monoclinic ordered Hf2.5Ti0.5MoN4 (P2/m, #10)
functional: r2SCAN
remark: doubtful: the cell and its end members may not have kept one structure
energy of mixing ΔE_mix (reference states: Ti3MoN4 and Hf3MoN4, both in space group R-3m): -2.033 meV per atom

monoclinic ordered Hf1.5Ti1.5MoN4 (P2/m, #10)
functional: PET-OMat-S (machine-learned potential)
remark: doubtful: the cell and its end members may not have kept one structure
energy of mixing ΔE_mix (reference states: Ti3MoN4 and Hf3MoN4, both in space group R-3m): 15.81 meV per atom